Simulation summary

According to PBEsol, MnNi2 in I41/amd has a ΔHf of -0.04 eV atom⁻¹.
At the LDA level, Vac_Ba (q = 0) (14-fold site) in Al1 Ba2 P1 Si1 in P-1, no. 2 (pure-element reservoirs, 30-atom supercell) (remark: doubtful: it includes the strain energy of another functional's geometry) shows an E_form of 4.02 eV.
According to r2SCAN, the (110) surface plane of Cu1 Ni3 in P4/mmm, no. 123 (5.2 Å thick layer) has a work function Φ of 4.88 eV.
At the PBEsol level, the (110) surface plane of Au1 Ni1 Pt4 in P4/mmm, no. 123 (7.8 Å thick layer) shows a surface energy of 2.11 J/m².